1. Al8As4GaInP6 (Pm, #6): evGW@r2SCAN calculated electronic band gap 2.10 eV
2. SrV$_{3}$O$_{8}$ (P2$_{1}$/m): PBEsol (remark: doubtful: the gap is so narrow that the bands may be inverted) m$_{h}$* (harmonic average over directions) 1.159 m_e
3. InGa$_{3}$Al$_{3}$As$_{7}$ (R3m), (0001) biaxial strain, ε = -1.5%: HSE06 calculated smallest valence-to-conduction band gap at the same k-point 1.256 eV, m$_{h}$* (harmonic average over directions) 0.259 m_e, total energy per atom referenced to zero strain 5.480 meV per atom, average in-plane normal stress (+ tensile, − compressive) -2.528 GPa
4. carbon dioxide (C2/m): HSE06 calculated electronic band gap 8.62 eV
5. FeSi-type chromium monosilicide, (111) in-plane biaxial strain of +3%, no out-of-plane cell relaxation: LAK (remark: doubtful: the average over energy may be far from the value at the Fermi level itself, and can even change the other way) density of electronic states g(E) within roughly 0.2 eV on either side of the Fermi level 0.967 states/eV per atom
6. BaYFeNiO$_{5}$ (P4mm): PET-OMat-S (machine-learned potential) bulk elastic modulus 129 GPa
7. FeCoAl (I4mm): SevenNet-0 (machine-learned potential) (remark: doubtful: it relaxed to a cell whose proportions differ from the given one's by over 8%) bulk elastic modulus 176 GPa
8. Y$_{2}$CoPt (P4/mmm), with the lattice vectors of Y$_{2}$CoNi: LDA total magnetic moment per atom 0.00 μB per atom
9. SrMg$_{2}$Ni (Cmcm): PET-OMat-S (machine-learned potential) arithmetic mean of the Voigt and Reuss shear moduli 18.55 GPa, modulus of elasticity (Hill average) 47.13 GPa, Poisson's ratio (Voigt–Reuss–Hill average) 0.270, polycrystalline longitudinal sound velocity 4.187 km/s, transverse acoustic velocity v$_{T}$ in polycrystalline form 2.349 km/s, Debye temperature from elastic constants 269.6 K
10. LaPd$_{3}$Ni$_{2}$ (P6/mmm): N12 elastic tensor component C$_{33}$ 224.9 GPa, elastic tensor component C$_{44}$ 62.47 GPa, Poisson's ratio (Voigt–Reuss–Hill average) 0.326, polycrystalline longitudinal sound velocity 4.655 km/s, transverse acoustic velocity v$_{T}$ in polycrystalline form 2.367 km/s, Debye temperature from elastic constants 310.2 K
11. Fe$_{6}$CoAl (P4/mmm): PBEsol density of electronic states g(E) within roughly 0.2 eV on either side of the Fermi level 0.754 states/eV per atom, spin polarization P close to the Fermi level -22.37 %, largest atomic spin magnetic moment 2.292 μ_B, MAE (positive for easy axis) 0.008 meV per atom, MAE per unit volume (positive for easy-axis anisotropy) 0.121 MJ/m³, μ$_{orb}$ of the most magnetic element 0.053 μ_B
12. Nb$_{9}$AsO$_{25}$ (P4/n), -3% uniaxial strain parallel to [110]: PBEsol mean atomic volume 13.3 Å3/atom